Simulation summary

CaPd3Sb in Imma
functional: r2SCAN meta-GGA
Pd 4d orbital occupancy per atom: 9.5
DOS-weighted average of E − EF over occupied Pd 4d states: -2.89 eV
Sb 5s orbital occupancy per atom: 1.6
DOS-weighted average of E − EF over occupied Sb 5s states: -10.17 eV
Sb 5p orbital occupancy per atom: 3.6
DOS-weighted average of E − EF over occupied Sb 5p states: -3.68 eV